Calculations on an isolated slab of 6 cation layers cleaved from bulk rutile SnO2 (P42/mnm) along the (110) plane (dopants in the second cation layer: 1 Ti for Sn in a bare 2×1 cell of 43 Å²) with PBEsol on r2SCAN+rVV10 geometries (remark: not checked against measurements) yield a solution energy (taking up rutile TiO2 and giving off rutile SnO2) of 0.226 eV per Ti and a vacuum-level step change ΔΔE_vac (doped minus undoped, dopant side minus opposite side) of 0.15 eV.